Q: What does DFT (r2SCAN) give for the (11-20) face of rhombohedral Bi2SnHg (R-3m) (8.8 Å film)?
A: The average nearest-neighbor distance is 3.000 angstrom, the z_max − z_min of the slab's atomic positions is 7.349 angstrom and the smallest interatomic separation is 2.964 angstrom.

Q: What does DFT (r2SCAN) give for the (110) face of tetragonal WTa5 (P4/mmm) (9.2 Å film)?
A: The average nearest-neighbor distance is 2.726 angstrom, the z_max − z_min of the slab's atomic positions is 6.762 angstrom and the smallest interatomic separation is 2.684 angstrom.

Task: estimate the DFT (r2SCAN) result for the (001) face of orthorhombic NiCo3 (Pmmn) (12.8 Å film).
Answer: average nearest-neighbor distance 2.428 angstrom, z_max − z_min of the slab's atomic positions 11.25 angstrom and smallest interatomic separation 2.390 angstrom

Q: What does DFT (r2SCAN) give for the (11-20) face of hexagonal PdPt (P-6m2) (4.1 Å film)?
A: The average nearest-neighbor distance is 2.608 angstrom, the z_max − z_min of the slab's atomic positions is 2.640 angstrom and the smallest interatomic separation is 2.499 angstrom.

Task: estimate the DFT (r2SCAN) result for the (001) surface of Mg2IrZn2 (C2/c) (9.9 Å film).
Answer: average nearest-neighbor distance 2.595 angstrom, z_max − z_min of the slab's atomic positions 8.694 angstrom and smallest interatomic separation 2.462 angstrom

Task: estimate the DFT (PBEsol) result for the (110) surface of Ga8Sn (I4/mmm) (12.3 Å film).
Answer: average nearest-neighbor distance 2.845 angstrom, z_max − z_min of the slab's atomic positions 10.25 angstrom and smallest interatomic separation 2.775 angstrom

Q: What does DFT (r2SCAN) give for the (010) face of monoclinic MnCoY2O6 (P21/c) (8.3 Å film)?
A: The average nearest-neighbor distance is 1.959 angstrom, the z_max − z_min of the slab's atomic positions is 7.319 angstrom and the smallest interatomic separation is 1.837 angstrom.

Q: What does DFT (PBEsol) give for a (100) thin film of Co4CaAs2 (about 14 Å thick (on the ordered crystal's own axes), with P for the outermost As)?
A: The average nearest-neighbor distance is 2.368 angstrom, the thickness d from the bottommost to the topmost atom is 13.91 angstrom and the dNN between a substituted site and the rest of the film is 2.087 angstrom.

Task: estimate the HSE06+D3 result for a 2D form of monoclinic Mo2WS4Te2 (Cm) (1 layer).
Answer: average nearest-neighbor distance 2.450 angstrom, thickness d from the bottommost to the topmost atom 3.933 angstrom, cell parameter a 3.251 angstrom and unit-cell parameter b 16.74 angstrom

Task: estimate the DFT (r2SCAN) result for the (10-10) face of trigonal NbLi2F6 (P-31m) (4.3 Å film).
Answer: average nearest-neighbor distance 1.921 angstrom, z_max − z_min of the slab's atomic positions 2.761 angstrom and smallest interatomic separation 1.872 angstrom

Q: What does hybrid DFT (HSE06) give for the (001) face of cubic TiCaF6 (Fm-3m) (12.3 Å film)?
A: The average nearest-neighbor distance is 1.907 angstrom, the z_max − z_min of the slab's atomic positions is 12.00 angstrom and the smallest interatomic separation is 1.777 angstrom.

Task: estimate the DFT (r2SCAN) result for the (001) face of orthorhombic CdNaAs (Pnma) (8.0 Å film).
Answer: average nearest-neighbor distance 2.745 angstrom, z_max − z_min of the slab's atomic positions 6.908 angstrom and smallest interatomic separation 2.607 angstrom

Task: estimate the DFT (PBEsol) result for the (11-20) face of rhombohedral SnGe4S2Se3 (R3m) (5.9 Å film).
Answer: average nearest-neighbor distance 2.446 angstrom, z_max − z_min of the slab's atomic positions 3.977 angstrom and smallest interatomic separation 2.213 angstrom

Q: What does DFT (r2SCAN) give for the (100) surface of SrZn2GeSi (I4mm) (4.3 Å film)?
A: The average nearest-neighbor distance is 2.616 angstrom, the z_max − z_min of the slab's atomic positions is 2.206 angstrom and the smallest interatomic separation is 2.449 angstrom.

Q: What does DFT (r2SCAN) give for the (11-20) face of hexagonal Ag2LaMg (P63/mmc) (9.6 Å film)?
A: The average nearest-neighbor distance is 2.926 angstrom, the z_max − z_min of the slab's atomic positions is 7.130 angstrom and the smallest interatomic separation is 2.836 angstrom.

Q: What does DFT (r2SCAN) give for the (100) face of triclinic Al4Zn4Ag3 (P-1) (14.1 Å film)?
A: The average nearest-neighbor distance is 2.656 angstrom, the z_max − z_min of the slab's atomic positions is 12.92 angstrom and the smallest interatomic separation is 2.585 angstrom.